Simulation summary

Na₄LiPa₃S₈ (R3̄m)
functional: r²SCAN
net magnetization: 0.25 μB per atom

KNa₂P₃O₉ (P1̄)
functional: r²SCAN
d_NN(P–O): 1.48 Å
d_NN(Na–O): 2.34 Å
d_NN(K–O): 2.67 Å